the Si-for-C substitution in the near-interface region of the SiO2/4H-SiC(1-100) stack (1.9 Å inside the 4H-SiC as measured from interface 1, site with 4 bonds to Si) was studied in HSE06 hybrid DFT (remark: one site in one model; this method missed its lab check), where its isotropic Si-29 hyperfine coupling of the atom with the most spin (charge state +1) equals -7.2 MHz.

Within HSE06 hybrid DFT, interstitial O near the SiO2/Si0.75Ge0.25(001) interface, with the Si0.75Ge0.25 strained to Si (0.1 Å deep in Si0.75Ge0.25 from interface 1, bonded to 2 Si in the 0 charge state and to 2 Si in the -2 state) (remark: one site in one model; its rebonding leaves an atom further out short of a bond; this method missed its lab check) is found to have an isotropic Si-29 hyperfine coupling of the atom with the most spin (charge state -1) of -316.4 MHz.

Within HSE06 hybrid DFT, a Ge vacancy near the pseudomorphic Si0.5Ge0.5/Si(001) interface (7.7 Å into Si0.5Ge0.5 from interface 1, local environment 3 Ge + 1 Si) (remark: one site in one model; this method missed its lab check) is found to have an isotropic Si-29 hyperfine coupling of the atom with the most spin (charge state -1) of -447.7 MHz.